Simulation summary

Calculations on triclinic SnAgF$_6$ in P$\bar{1}$, #2 (temperature: 300, mass of: Sn, mass: 47.9) with Boltzmann equation in the hybrid HSE06, with Sn's mass set to 47.9 (remark: without scattering by spins) yield a lattice thermal conductivity along b at 300 K by the Boltzmann equation in HSE06, with one element's mass changed of 1.32 W/(m K) and a lattice thermal conductivity along c at 300 K by the Boltzmann equation in HSE06, with one element's mass changed of 2.43 W/(m K).
Calculations on MgSnP2 in I-42d (temperature: 900, bands: hse06, doping: 20) with Boltzmann transport at a constant relaxation time (r2SCAN's bands fitted to HSE06's, with spin-orbit coupling) yield a Seebeck coefficient with 10²⁰ electrons per cm³ at 900 K from the bands alone of -253 μV/K, a conductivity mass with 10²⁰ electrons per cm³ at 900 K of 0.41 mₑ, a complexity factor with 10²⁰ electrons per cm³ at 900 K of 4.3, a peak power factor with electrons at 900 K for 10 fs of 104.9 μW/(cm K²), a peak power factor with electrons at 900 K for 10 fs along the best axis of 121.2 μW/(cm K²) and a ratio of the best axis's peak power factor with electrons at 900 K to the worst axis's at that doping of 1.6.
Calculations on monoclinic WFe$_3$Li$_2$O$_8$ in C2, #5 with r2SCAN+U yield a net magnetic moment of 0.00 μB/atom.
With r2SCANh, we obtain for monoclinic AsSe$_2$ in C2, #5 a static dielectric constant of 8.7.
With HSE06, we obtain for monoclinic AgSbCl$_4$ in P2/c, #13 a theoretical band gap of 3.79 eV.
With HSE06, we obtain for orthorhombic Sn$_2$MgO$_3$ in Pnma, #62 a theoretical band gap of 1.62 eV.
With r2SCAN, we obtain for monoclinic AuIrBa$_2$ in P2$_1$/m, #11 a formation energy of -0.52 eV/atom.
Calculations on orthorhombic ErRb$_5$O$_4$ in Pmmn, #59 with a thermal average over PBEsol's bands (fitted to HSE06's) yield an electrons' conductivity mass on HSE06's bands of 0.469 mₑ.
With r2SCAN, we obtain for orthorhombic Ga$_3$Nb$_2$ in Fdd2, #43 a bulk modulus of 157 GPa.
With r2SCAN+U, we obtain for monoclinic Mn$_3$KO$_6$ in Cm, #8 a bulk modulus of 64 GPa.
With r2SCAN+rVV10, we obtain for hexagonal InNiY in P$\bar{6}$2m, #189 a net magnetic moment of 0.00 μB/atom.
Calculations on tetragonal Zn$_2$CdMgTe$_4$ in I$\bar{4}$, #82 with DD-r2SCANH with spin-orbit coupling yield a theoretical band gap of 2.42 eV.